r²SCAN predicts that HfMn3 (P3m1) has a hafnium 5d occupation number per atom of 3.3, a normalized first moment of the occupied Hf 5d projected density of states about EF of -2.08 eV, a manganese 3d occupation number per atom of 5.6 and a normalized first moment of the occupied Mn 3d projected density of states about EF of -2.98 eV.